Simulation summary

C$_{12}$H$_{10}$CoN$_2$O$_6$ (C2/c, #15) / r²SCAN+rVV10 / average Bader volume of N 12.2 Å^3 / average Bader volume of H 4.2 Å^3 / average Bader volume of Co 9.2 Å^3 / average Bader volume of C 8.5 Å^3 / average Bader volume of O 16.2 Å^3
Ba$_3$Rh$_2$Sn$_3$ (Cmcm, #63) / r²SCAN / plasma energy ħω_p 2.68 eV / v$_F$,rms 3.51 ×10⁵ m/s / resistivity–mean free path product (ρλ) 25.3 ×10⁻¹⁶ Ω m² / minimum plasma frequency 1.73 eV / largest principal plasma frequency 3.64 eV / ρ$_{0λ}$ along the best axis 14.2 ×10⁻¹⁶ Ω m²
AcInPuO6 (P-31c) / r²SCAN / conduction-band effective mass 23.00 m_0
Ba6MgGa2 (Immm) / r²SCAN / total magnetic moment per atom 0.00 μ_B/atom
La12Ni6Zn (Im-3) / r²SCAN / per-atom electron population of the occupied La(5d) states 2.3 / normalized first moment of the occupied La 5d projected density of states about E$_F$ -1.56 eV / per-atom electron population of the occupied La(4f) states 0.2 / normalized first moment of the occupied La 4f projected density of states about E$_F$ -1.42 eV / per-atom electron population of the occupied Ni(3d) states 8.8 / normalized first moment of the occupied Ni 3d projected density of states about E$_F$ -2.14 eV
TiMnRhPt (F-43m) / r²SCAN / L* value 77 / CIE 1976 a* coordinate -6 / b* value -1 / C* 6
barium hexafluoroantimonate (BaSb$_2$F$_{12}$) (P$\bar{1}$, #2) / r²SCAN+rVV10 / electron effective mass at 6° from [111] 0.77 m_0 / electron effective mass at 11° from [1$\bar{1}$0] 0.81 m_0 / electron effective mass at 14° from [11$\bar{1}$] 0.84 m_0
Y$_3$ZrFe$_8$ (R3m, #160) / r²SCAN / main component V$_{zz}$ of the EFG tensor at Zr -0.52 ×10²¹ V/m² / asymmetry parameter η of the Zr EFG tensor 0.00 / Zr quadrupolar coupling constant C$_Q$ (absolute value) 2.23 MHz / frequency of the uppermost Zr NQR line 0.669 MHz
bismuth diselenide (BiSe$_2$) (C2/m, #12) / HSE06 / calculated smallest direct gap 1.30 eV / calculated fundamental gap including spin–orbit effects 0.70 eV / calculated lowest direct bandgap including spin-orbit interaction 0.90 eV
W2Al (P-3m1) / r²SCAN / L* value 75 / CIE 1976 a* coordinate -1 / b* value -2 / C* 2
Ti$_3$SnCN (P$\bar{3}$m1, #164) / r²SCAN / shear modulus G 108 GPa / modulus of elasticity 268 GPa / Poisson's ratio σ 0.24 / D$_{calc}$ 6.16 g/cm³ / inverse volume compressibility 174 GPa / universal anisotropy factor A$_U$ 0.12
LiPdRhF$_6$ (P$\bar{3}$1c, #163) / r²SCAN / total magnetic moment per atom 0.00 μ_B/atom
FrSiH$_3$ (Pnma, #62) / r²SCAN / calculated smallest direct gap 2.46 eV / calculated fundamental gap including spin–orbit effects 2.46 eV / calculated lowest direct bandgap including spin-orbit interaction 2.46 eV
Ra2CePtO6 (Fm-3m) / HSE06 / calculated E$_{gap}$ 3.04 eV
CaNpTcO$_6$ (P$\bar{3}$1c, #163) / r²SCAN shifted to the HSE06 gap / n(0) 2.31 / electronic part of the relative permittivity (ε$_{el}$) 5.32 / real refractive index (589 nm) 2.52 / static electronic birefringence 0.435 / Δn(589 nm) 0.628 / photon energy hν at the 1 per micron onset of direct absorption 2.46 eV
PdPt$_4$Cu (P4/mmm, #123) / r²SCAN / palladium site moment 0.26 μB / copper site moment 0.03 μB